HSE06 gives hcp Al in P6₃/mmc, #194 (+1.6% [0001] uniaxial strain, lateral dimensions fixed) a Fermi-surface average of vF of 16.46 10⁵ m/s and a stress along the uniaxial loading direction (positive for tension) of 2.578 GPa.
PBEsol predicts that SnCoSm₃ in Pm3̄m, #221 (same cell size and shape as La₃CoSn) (remark: doubtful) has a N(E) within ~0.2 eV of EF of 6.441 states/eV per atom, a spin polarization ratio near the Fermi energy of 95.69 % and a largest local magnetic moment (spin contribution) of 5.502 μ_B.
r2SCAN predicts that Ag2MgGeTe4 in I-42m (on the lattice of K2MgGeTe4) (remark: without LO-TO splitting) has a highest-frequency Γ mode without LO–TO splitting of 239 1/cm.
PBEsol gives Zn₃CdTe₃Se in Pmm2, #25 a hole effective mass mh* harmonically averaged over directions of 0.466 m_e, a shear modulus (VRH average) of 21.57 GPa, a VRH Young's modulus of 56.58 GPa, a Γ-point frequency of the computational cell's topmost phonon branch of 197.0 1/cm, an excess enthalpy over a mechanical mixture of Pmm2 CdZn₃Se₄ and Pmm2 CdZn₃Te₄ of 17.36 meV/atom and a νH of 0.311.
r²SCAN+SOC gives SnCsH in Ama2, #40 (sheared by +1.5% between the [010] and [100] axes) an E(ε) − E(0) of 0.037 meV/atom and a shear stress component of 0.023 GPa.
HSE06 predicts that Bi₂Ba₃ in P3̄m1, #164 has a calculated minimum vertical band gap of 0.807 eV.
PBEsol predicts that Al₄P₃As in P4̄m2, #115 has a C13 of 63.26 GPa, a C33 of 122.1 GPa, a C44 of 56.79 GPa, a νH of 0.276, a Vickers hardness (empirical model) of 6.621 GPa and a vL (polycrystal) of 7.225 km/s.
PET-OMat-S (machine-learned potential) gives Al₂AgLiTeSe₃ in Cm, #8 a shear modulus (VRH average) of 17.92 GPa, a VRH Young's modulus of 47.00 GPa, a Γ-point frequency of the computational cell's topmost phonon branch of 383.9 1/cm, an excess enthalpy over a mechanical mixture of I4̄2m LiAgAl₂Se₄ and I4̄2m LiAgAl₂Te₄ of 8.339 meV/atom, a νH of 0.312 and a vL (polycrystal) of 3.905 km/s.
PET-MAD-S 1.6 (machine-learned potential) gives Cu₂AuSiS₄ in I4̄2m, #121 a compression modulus of 82 GPa.
vdW-DF3-opt1 gives ZnGeSe₂ in P3m1, #156 an average volume per atom of 23 A^3/atom.
PET-MAD-S 1.6 (machine-learned potential) predicts that YLiTe₂ in P3m1, #156 has a compression modulus of 29 GPa.
PBEsol predicts that Cd2Hg2S3Te in Pc has a compression modulus of 54 GPa.
rVV10 gives SeO₂ in Pmc2₁, #26 (+3% [010] uniaxial strain, lateral dimensions fixed) an E(ε) − E(0) of 1.605 meV/atom and a stress along the uniaxial loading direction (positive for tension) of 1.115 GPa.
r²SCAN+D3(BJ) predicts that BiSb3S4Te2 in Cm (+2% uniaxial strain along [010], other dimensions held) has a calculated minimum vertical band gap of 0.791 eV.
PBEsol gives YGaF6 in Fm-3m a static εr of 6.
PBEsol predicts that Hf4CN3 in P-3m1 has a lowest ω_opt(Γ) (< 0 if imaginary) of 84.78 1/cm, a phonon resistivity ρph perpendicular to c at T = 300 K of 27.34 μΩ·cm, an e-ph resistivity at 300 K (I ∥ c) of 11.55 μΩ·cm, an e-ph coupling constant of 0.412 and a 300 K electron mean free path of 8.305 nm.